First-principles data

Task: estimate the r2SCAN meta-GGA result for a free-standing (100) slab, 0.77 nm thick, of cubic iridium (Ir) (space group Fm-3m, #225) (4 atomic layers, with 6.7 H atoms/nm² adsorbed in an ordered layer on the top face).
Answer: adsorption height of H relative to the highest film atom 1.15 Å and closest contact distance from adsorbed hydrogen to any iridium atom 1.79 Å

Task: estimate the r2SCAN meta-GGA result for a free-standing (001) slab, 0.64 nm thick, of orthorhombic titanium disilicide (TiSi₂) (space group Fddd, #70) (with a the shortest axis and c the longest, 3 atomic layers, with 5.1 H atoms/nm² adsorbed in an ordered layer on the top face).
Answer: adsorption height of H relative to the highest film atom 1.42 Å and closest contact distance from adsorbed hydrogen to any silicon atom 1.52 Å

Task: estimate the r2SCAN meta-GGA result for a free-standing (110) slab, 1.84 nm thick, of tetragonal copper dialuminide (CuAl₂) (space group I4/mcm, #140) (17 atomic layers, both faces Al-terminated and cut 1.35 Å above the next Al layer, with 4.9 H atoms/nm² adsorbed in an ordered layer on the top face).
Answer: adsorption height of H relative to the highest film atom 1.03 Å and closest contact distance from adsorbed hydrogen to any aluminum atom 1.78 Å

Task: estimate the r2SCAN meta-GGA result for a free-standing (111) slab, 0.66 nm thick, of cubic elemental rhodium (Rh) (space group Fm-3m, #225) (3 atomic layers, with 8 H atoms/nm² adsorbed in an ordered layer on the top face) (remark: magnetic here, unlike the bulk, perhaps spuriously).
Answer: adsorption height of H relative to the highest film atom 0.94 Å and closest contact distance from adsorbed hydrogen to any rhodium atom 1.82 Å

Task: estimate the r2SCAN meta-GGA result for a free-standing (100) slab, 0.69 nm thick, of tetragonal niobium monoarsenide (NbAs) (space group I4₁md, #109) (4 atomic layers, with 2.4 H atoms/nm² adsorbed in an ordered layer on the top face).
Answer: adsorption height of H relative to the highest film atom 0.61 Å and closest contact distance from adsorbed hydrogen to any niobium atom 2.01 Å

Task: estimate the r2SCAN meta-GGA result for a free-standing (111) slab, 1.24 nm thick, of cubic nickel disilicide (NiSi₂) (space group Fm-3m, #225) (12 atomic layers, both faces Si-terminated and cut 0.78 Å above the next Ni layer, with 8 H atoms/nm² adsorbed in an ordered layer on the top face).
Answer: adsorption height of H relative to the highest film atom 1.49 Å and closest contact distance from adsorbed hydrogen to any silicon atom 1.49 Å

Q: What does r2SCAN meta-GGA give for a free-standing (110) slab, 2.95 nm thick, of cubic ruthenium monoaluminide (RuAl) (space group Pm-3m, #221) (14 atomic layers, with 7.9 H atoms/nm² adsorbed in an ordered layer on the top face)?
A: The adsorption height of H relative to the highest film atom is 0.97 Å, the closest contact distance from adsorbed hydrogen to any ruthenium atom is 1.82 Å and the closest contact distance from adsorbed hydrogen to any aluminum atom is 2.04 Å.

Task: estimate the r2SCAN meta-GGA result for a free-standing (111) slab, 1.07 nm thick, of cubic nickel monoaluminide (NiAl) (space group Pm-3m, #221) (13 atomic layers, both faces Al-terminated, with 7.1 H atoms/nm² adsorbed in an ordered layer on the top face).
Answer: adsorption height of H relative to the highest film atom 0.78 Å, closest contact distance from adsorbed hydrogen to any nickel atom 1.56 Å and closest contact distance from adsorbed hydrogen to any aluminum atom 1.85 Å

Task: estimate the r2SCAN meta-GGA result for a free-standing (100) slab, 1.07 nm thick, of cubic copper (Cu) (space group Fm-3m, #225) (6 atomic layers, with 7.8 H atoms/nm² adsorbed in an ordered layer on the top face).
Answer: adsorption height of H relative to the highest film atom 0.56 Å and closest contact distance from adsorbed hydrogen to any copper atom 1.87 Å

Task: estimate the r2SCAN meta-GGA result for a free-standing (110) slab, 1.06 nm thick, of cubic IrAl intermetallic (space group Pm-3m, #221) (5 atomic layers, with 7.9 H atoms/nm² adsorbed in an ordered layer on the top face).
Answer: adsorption height of H relative to the highest film atom 1.40 Å and closest contact distance from adsorbed hydrogen to any iridium atom 1.61 Å

Task: estimate the r2SCAN meta-GGA result for a free-standing 1.78 nm thick (110) film of Mo (space group Im-3m) (8 atomic layers, with 7.1 H atoms/nm² adsorbed in an ordered layer on the top face).
Answer: adsorption height of H relative to the highest film atom 1.05 Å and closest contact distance from adsorbed hydrogen to any molybdenum atom 1.94 Å

Task: estimate the r2SCAN meta-GGA result for a free-standing (111) slab, 1.84 nm thick, of cubic cobalt disilicide (CoSi₂) (space group Fm-3m, #225) (18 atomic layers, both faces Si-terminated and cut 0.77 Å above the next Co layer, with 8.2 H atoms/nm² adsorbed in an ordered layer on the top face).
Answer: adsorption height of H relative to the highest film atom 0.95 Å, closest contact distance from adsorbed hydrogen to any cobalt atom 1.58 Å and closest contact distance from adsorbed hydrogen to any silicon atom 1.72 Å